First-principles data

With DFT-PBEsol, we obtain for (10-13)[1-210] symmetric tilt grain boundary in hcp Ru (remark: not checked against measurements) a work of separation of the interface of 6.30 J/m².

Calculations on N on O's site in amorphous In-Ga-Zn oxide (In:Ga:Zn = 5:1:6) (at an O site originally bonded to In at 2.14 Å, In at 2.20 Å, In at 2.21 Å) with DD-PBE0 (remark: a learned potential made the glass; not checked against measurements, and a related check on crystals missed; one site in one model) yield a (1+/1-) CTL below the CBM of 0.53 eV and a (1+/1-) CTL above the VBM of 2.39 eV.

Calculations on nickel at an interstitial site (Ni<sub>i</sub>) in tungstenite (tungsten disulphide) in P6<sub>3</sub>/mmc with r2SCAN+rVV10 with HSE06 band edges (remark: a lower state may be missing; a further charge may be stable) yield a max. stable charge state q of 1 e and a lowest value of q among the stable charge states of 0.00 e.

With RPBE on r2SCAN geometries, we obtain for dissolved Ag in HfN in Fm-3m (rich limits set by the pure elements or spontaneous vacancies, ignoring other compounds) (remark: not checked against measurements) an equilibrium interstitial diffusion activation energy Q in the Hf-rich limit, measured from its lowest-energy site of 8.49 eV and an equilibrium interstitial diffusion activation energy Q in the N-rich limit, measured from its lowest-energy site of 9.26 eV.

With r2SCAN-D4//ωB97X-D3(BJ), we obtain for the gas-phase dissociative ionization e⁻ + LuMe → Lu⁺ + CH3 + 2 e⁻ (remark: not checked against measurements) a thermodynamic energy threshold E<sub>thr</sub> at 0 K of 8.80 eV.

Calculations on an In atom (bonded to 4 O; 3.60 Å from the defect) at an O vacancy holding two H (charge 0; as two H on metals; the missing O was bonded to 2 Ga and 1 Zn; nearest metals Zn at 1.8 Å, Ga at 2.0 Å, Ga at 2.2 Å, In at 3.6 Å and Zn at 3.7 Å) in amorphous InGaZnO<sub>4</sub> quenched at 270 K/ps with DFT-r2SCAN (remark: such values missed their lab check, which had only other elements; a learned potential made the glass; includes a lasting rearrangement of the glass) yield a ¹¹⁵In nuclear quadrupole coupling constant (C_Q) of 177 MHz and an electric-field-gradient (EFG) asymmetry η of 0.34.

Calculations on the reaction [C4H10N]* + MoO2Cl2 → Cl* + [C4H10N]MoO2Cl at a full inhibitor layer of butylamine (bound by BuNH2 + OH* → C4H10N* + H2O; 3.6 per nm²) on amorphous Al2O3 with 7.2 OH per nm² (1.11 nm² cell) with HSE06-D3(BJ)//r2SCAN+rVV10 (remark: not checked against measurements; one patch of a glass that a learned potential made; the separated products may be too high; the slab has a lower form) yield a reaction energy to the fully separated products, referenced to the separated reactants of -0.19 eV.

Calculations on Ta on Co's site next to a vacancy of Co in fluorite-type CoSi2 in Fm-3m (in the lowest form on its migration path) with DFT-r2SCAN (remark: not checked against measurements) yield a lowest eigenvalue of the elastic dipole tensor (positive for lattice expansion) of 9.0 eV, an intermediate eigenvalue of the elastic dipole tensor (positive for lattice expansion) of 13.5 eV and a largest eigenvalue of the defect force-dipole tensor (positive when the defect expands the lattice) of 13.6 eV.

With PBE0-D3(BJ)//ωB97X-D3(BJ), we obtain for the dissociation of an isolated PF<sub>2</sub>Cl molecule into PF<sub>2</sub> and Cl⁻ upon capture of a free electron (remark: not checked against measurements) a thermodynamic energy threshold E<sub>thr</sub> at 0 K of 0.13 eV.

Calculations on solid Pt(C9H5F5NO)2 (C9H5F5NO has SMILES [O-]C(=Cc1ccccn1)C(F)(F)C(F)(F)F) (molecular crystal, space group P21/c, 2 formula units per primitive cell, hypothetical packing copied from the Pd analogue) with r2SCAN+rVV10//rev-vdW-DF2 (remark: the same calculation in rev-vdW-DF2 missed its lab check on differences between like compounds) yield a static-lattice sublimation energy of 177.1 kJ/mol and a heat of sublimation at 298 K (approximated as static energy − 2RT) of 172.1 kJ/mol.

Calculations on a C atom (bonded to 3 H and C) of intact adsorbed EtSH on clean RuAl(110) slab (coverage 1.00 per nm²) with r2SCAN ΔSCF on r2SCAN+rVV10 geometries (remark: not checked against measurements; at best metastable, as a reacted form is lower; the hole is probably overscreened in this small cell) yield a core-level C 1s binding-energy shift (relative to C bonded to 3 H and C in gaseous EtSH, after adding the adsorbate-free surface's work function) of -0.78 eV and a final-state (screening) part of the C 1s shift (relative to C bonded to 3 H and C in gaseous EtSH, after adding the adsorbate-free surface's work function) of -1.86 eV.

Calculations on InAg<sub>2</sub>Mg in Fm-3m ((111) top surface, current in that plane and perpendicular to [10-1], single crystal with fully diffuse surfaces) with r2SCAN + a Boltzmann size-effect model (remark: not checked against measurements; its bulk resistivity comes from a calculation that missed its lab check; the lattice has imaginary phonons at 295 K in one or more functionals) yield an electrical resistivity as a 5 nm thin film at 295 K of 19.1 μΩ-cm, an electrical resistivity as a 10 nm thin film at 295 K of 12.8 μΩ-cm and an electrical resistivity as a 20 nm thin film at 295 K of 9.32 μΩ-cm.

Calculations on a palladium adatom on molybdenum (110) with r2SCAN+rVV10 (remark: this method missed its lab check on metal adatoms) yield a ΔE<sub>ads</sub> from the free atom (negative = exothermic) of -4.820 eV.

With LC-ωPBE-D3(BJ)/SMD//B3LYP-D4 with no outer waters, we obtain for the aqueous conversion of [Mg(C6H5O7)(H2O)3]⁻ (octahedral, singlet, ligand bound by 1 alcohol OH and 2 carboxyl O, protonated at coordinated alcohol O) to [Mg(C6H5O7)(H2O)4]⁻ (octahedral, singlet, ligand bound by 1 alcohol OH and 1 carboxyl O, protonated at coordinated alcohol O) (balanced by liquid water; ligand, in any protonation state: citrate) (remark: not checked against measurements) a standard Gibbs free energy change at 25 °C of 27.4 kJ/mol.

With r2SCAN-D4/SMD//B3LYP-D4 with no outer waters, we obtain for the aqueous conversion of [Hf(C2H4NO2)(OH)3(H2O)2] (distorted pentagonal bipyramidal, singlet, ligand bound by 1 O on N and 1 carbonyl O, protonated at amide N) to [Hf(C2H4NO2)(OH)3(H2O)] (octahedral, singlet, ligand bound by 1 O on N and 1 carbonyl O, protonated at amide N) (balanced by liquid water; ligand, in any protonation state: acetohydroxamate) (remark: not checked against measurements) a standard Gibbs free energy change at 25 °C of -18.6 kJ/mol.

Calculations on the reaction HCO* → CO* + H* on Al-terminated Al3Ta(110) with RPBE//rev-vdW-DF2 yield an activation energy (E<sub>a</sub>) relative to the adsorbed reactant state of 1.00 eV.